When a 2D form of ordered W0.5Mo0.5Te2 is calculated with LDA+SOC, the ionization potential is 4.9 eV.